Calculated properties

According to r²SCAN, ordered Sr0.5Ca2.5IrO6 in No. 1 has a largest spin moment on one atom of 1.669 μB. According to LDA, ScInGaAlO6 in R3 has a hole mass (harmonic mean over directions) of 1.009 m_e. According to GGA-PBEsol, substitutional Ge on the As site (Ge_As) in ordered Ga0.75Al0.25P0.5As0.5 in No. 115 (1 of 8 replaced) (remark: doubtful) has a net spin moment of the cell of 0.092 μB and a largest spin moment on one atom of 0.017 μB. At the r²SCAN-L level, PtPd3In4 in R-3m shows a density of states within about 0.4 eV of the Fermi level of 0.362 states/eV per atom. At the r²SCAN level, W substituting for Ta in Ta3Mn in Pm-3n (1 in 24) shows a lattice constant a of 5.059 Å, a mean distance from the doped site to its 14 nearest neighbours of 2.925 Å and a change in volume per atom of -0.465 %. At the GGA-PBEsol level, the (110) facet of Ti2FeIr in No. 225 (t_film = 6.4 Å) shows a density of states within about 0.2 eV of the Fermi level of 0.856 states/eV per atom, a spin polarisation near the Fermi level of -9.80 % and a largest spin moment on one atom of 0.536 μB. At the r²SCAN+D3(BJ)-ATM level, NaReF6 in No. 225 (remark: doubtful: it includes the strain energy of another functional's geometry) shows an energy of formation of -2.56 eV/atom. At the r²SCANh level, a neutral Te vacancy defect (Vac_Te) (next to 3 Au, 2 Ba and 1 La) in BaLaAuTe3 in No. 11 (supercell of 24 atoms) shows a calculated widest gap near the Fermi level of 1.361 eV and a calculated gap between filled and empty levels of 1.361 eV. According to GGA-PBEsol, Zn substituting for Si in Mn5Si3-type Zr5Si3 in P63/mcm (1 in 12) has a density of states within about 0.4 eV of the Fermi level of 0.553 states/eV per atom. At the GGA-PBEsol level, Mg5Zn2O7 in No. 71 shows a shear modulus (Hill average) of 102.5 GPa, a Young's modulus (Hill average) of 254.9 GPa and a Poisson's ratio (Hill average) of 0.243. According to r²SCAN, Ba2SiSe4 in No. 11 has a volume of 30.8 Å³/atom. According to MACE-MPA-0 (machine-learned potential), a neutral C vacancy (site 3 of 3) in HfTi5C3N3 in P4mm (48-atom cell, from the pure elements) has a defect formation energy of 1.35 eV. At the PET-MAD-S 1.6 (machine-learned potential) level, the (10-10) facet of HCoO2 in No. 166 (t_film = 6.6 Å) shows a surface energy of 2.64 J/m2. According to HSEsol, CaPtSi in No. 198 has a density of states within about 0.4 eV of the Fermi level of 0.197 states/eV per atom. At the optB86b-vdW level, a two-dimensional (2D) nanosheet of SnB2O3F2 in No. 157 (3-layer-thick film) (remark: doubtful) shows a work function of 10.29 eV. At the HSE level, Ga substituting for Ti in TiCr2 in Fd-3m (1 in 8) shows a substitution energy of 0.52 eV. At the BEEF-vdW level, substitutional Cu on the Co site (Cu_Co) (next to 5 Co, 2 Nb and 6 Ti) in Ti5NbCo6 in No. 12 (1 of 12 replaced) (remark: doubtful: it includes the strain energy of another functional's geometry) shows a substitution energy of 0.68 eV. At the r²SCAN level, a neutral Cr vacancy defect (Vac_Cr) in MoCr4 in No. 87 (supercell of 25 atoms) shows a mean outward shift of the defect site's first shell of neighbours of -0.008 Å and a largest shift of a host atom of 0.063 Å. At the HSE level, neutral Te on the Se site (Te_Se) (site 2 of 2) in a sheet of ordered MoS1.25Se0.5Te0.25 (supercell of 36 atoms) shows a calculated widest gap near the Fermi level of 2.064 eV and a calculated gap between filled and empty levels of 2.064 eV. At the MS0 level, Cl substituting for I in Rb3OI in Pm-3m (1 in 7) (remark: doubtful: it includes the strain energy of another functional's geometry) shows a substitution energy of -0.40 eV. According to GGA-PBEsol, Ga2Al4P3As3 in No. 25 has a lattice constant a of 3.940 Å, a lattice constant b of 3.941 Å and a lattice constant c of 16.65 Å. At the HSE level, a neutral O vacancy defect (Vac_O) (site 4 of 5) in La2BiO5 in No. 5 (32-atom simulation cell, with respect to the elemental phases) (remark: doubtful: a reported test of magnetic order or of stability may not show what is said of it) shows a defect formation energy of 0.68 eV. At the SOGGA level, neutral O at an interstitial site (O_i) in NiAuZn6 in No. 123 (supercell of 32 atoms) shows a density of states within about 0.4 eV of the Fermi level of 0.293 states/eV per atom. According to HSE, Sr2Zn2HgAl in P-6m2 (remark: doubtful: it includes the strain energy of another functional's geometry) has an energy of formation of -0.30 eV/atom. According to r²SCAN, the (0001) facet of Co2PtNi3 in No. 166 (t_film = 18.5 Å) has a mean distance to the nearest neighbour of 2.490 Å, a distance between the film's outermost nuclei of 16.70 Å and a shortest distance between two atoms of 2.469 Å. According to GGA-PBEsol, Hf2NbVN4 in No. 8 has a volume of 10.6 Å³/atom. According to HSE, the (11-20) facet of In2Al2N3P in No. 156 (t_film = 6.8 Å) has a calculated band gap of 1.51 eV. At the HSE level, the (110) facet of Zr2NbIn in No. 123 (t_film = 12.4 Å) shows a calculated band gap of 0.00 eV. At the SCAN+rVV10 level, Ta3VIr2Co4 in No. 38 (remark: doubtful: it includes the strain energy of another functional's geometry) shows an energy of formation of -0.32 eV/atom. At the HSE level, substitutional P on the C site (P_C) in trigonal Ti2C in No. 166 (1 of 12 replaced) shows a density of states within about 0.4 eV of the Fermi level of 0.491 states/eV per atom. According to r²SCAN, the (100) facet of ScRh2Si2 in No. 139 (t_film = 7.9 Å) has a work function of 4.47 eV. According to GGA-PBEsol, a neutral P vacancy defect (Vac_P) (site 1 of 3) in Al7P6As in No. 44 (28-atom simulation cell, with respect to the elemental phases) has a defect formation energy of 3.88 eV.